First-principles data

Bi3Se4 (space group R-3m, no. 166), titanium atom occupying a bismuth lattice site (Ti_Bi) (site 1 of 2), sublattice concentration 1/12; LDA (remark: doubtful: it includes the strain energy of another functional's geometry); energy of substitution: -0.82 eV
HfZrCTe (space group P-3m1, no. 164), tantalum atom occupying a hafnium lattice site (Ta_Hf), sublattice concentration 1/8; r2SCAN; energy of substitution: 1.32 eV
MgNi2IrO6 (space group R3, no. 146), platinum atom occupying a nickel lattice site (Pt_Ni) (site 1 of 2), sublattice concentration 1/8; GAM (remark: doubtful: it includes the strain energy of another functional's geometry); energy of substitution: 0.93 eV
Pt2Ni12Ge7 (space group P-6, no. 174), indium atom occupying a germanium lattice site (In_Ge) (site 1 of 3), sublattice concentration 1/14; r2SCAN; energy of substitution: 1.20 eV
L12 Ni3Si, beryllium atom occupying a nickel lattice site (Be_Ni), sublattice concentration 1/24; PBEsol; energy of substitution: -0.17 eV
Ba2MgO3 (space group C2/c, no. 15), sulfur atom occupying an oxygen lattice site (S_O) (site 1 of 4), sublattice concentration 1/12; HSE06; energy of substitution: 2.08 eV
Nb3MnSe6 (space group P6_322, no. 182), antimony atom occupying a niobium lattice site (Sb_Nb) (site 2 of 2), sublattice concentration 1/12; PBEsol; energy of substitution: 4.09 eV
La2NiGa8 (space group Cmmm, no. 65), aluminum atom occupying a gallium lattice site (Al_Ga) (site 2 of 3), sublattice concentration 1/24; PBEsol; energy of substitution: 0.25 eV
GdAgSi (space group P-62m, no. 189), hafnium atom occupying a gadolinium lattice site (Hf_Gd), sublattice concentration 1/9; MACE-MPA-0 (machine-learned potential); energy of substitution: 0.82 eV
wolframite NiWO4, lead atom occupying a nickel lattice site (Pb_Ni), sublattice concentration 1/4; PBEsol (remark: not the ground state); energy of substitution: 0.33 eV
Hf3AlN (space group Cmcm, no. 63), silver atom occupying a hafnium lattice site (Ag_Hf) (14-fold site), sublattice concentration 1/18; PBEsol; energy of substitution: 2.70 eV
TiPtTe4 (space group P-3m1, no. 164), bismuth atom occupying a platinum lattice site (Bi_Pt), sublattice concentration 1/4; PET-OMat-S (machine-learned potential) (remark: doubtful: it includes the strain energy of another functional's geometry); energy of substitution: 2.03 eV